Task: estimate the r2SCAN result for Y2Hf5O13 in P1.
Answer: formation energy -3.79 eV/atom

Task: estimate the r2SCAN result for TiSiSe in P4/nmm.
Answer: formation energy -0.94 eV/atom

Task: estimate the r2SCAN result for Nd2PdO4 in Cmce.
Answer: formation energy -2.80 eV/atom

Q: What does r²SCAN+rVV10 give for CdThSe3 in Cmcm?
A: The formation energy is -1.49 eV/atom.

Task: estimate the r2SCAN result for MgHf3N4 in I4/mmm.
Answer: formation energy -1.81 eV/atom

Q: What does r²SCAN+U give for BiFeO4 in Pmc21?
A: The formation energy is -1.19 eV/atom.

Task: estimate the r2SCAN result for NbMoSi in P-62m.
Answer: formation energy -0.59 eV/atom

Task: estimate the r²SCAN+rVV10 result for PbBi2Te7 in P-3m1.
Answer: formation energy -0.20 eV/atom